According to r2SCAN meta-GGA, LaNi₂SnAs (space group No. 129) has a product of resistivity and electron mean free path along the least favourable axis of 34.0 ×10⁻¹⁶ Ω m².